Computed values

When Cu3AsSe4 in P-43m is calculated with HSE06 hybrid DFT, the bulk modulus B is 64 GPa.
We ran HISS on the (100) surface of MgC2 in P42/mnm (7.8 Å film) and found that its electron affinity (EA) is 3.38 eV.
We ran PET-OMat-S (machine-learned potential) on Ba4SbAs3 in P1 and found that its VRH shear modulus G is 14.14 GPa, its E_VRH is 36.41 GPa, its highest zone-center phonon frequency of the computed cell is 212.9 cm^-1, its alloy formation enthalpy from the C2/m parent compounds BaSb and BaAs is 16.77 meV atom⁻¹, its ν (Hill average) is 0.288 and its polycrystalline longitudinal elastic wave velocity vl is 3.038 km s⁻¹.
We ran N12 on the point defect Cd_In in delafossite silver indium oxide (1 in 7) (remark: doubtful) and found that its cell spin magnetic moment is 0.000 μ_B and its highest spin magnetic moment among all atomic sites is 0.000 μ_B.
We ran DFT-LDA on a 2D sheet of TaGeTe4 in Cmc2_1 (2 layers) and found that its workfunction is 4.70 eV.
When the point defect Sb_S (site 1 of 6) in In2Na2SiS6 in Cc (1 in 24) is calculated with r2SCAN meta-GGA, the ΔE_sub is 2.49 eV.
When intermetallic PtPd9Au2 in P4/mmm is calculated with r2SCAN meta-GGA, the a is 3.954 Å and the cell length c is 11.78 Å.
When intermetallic FePt2Ni6 in C2/m is calculated with DFT-LDA, the calculated band-gap energy is 0.00 eV.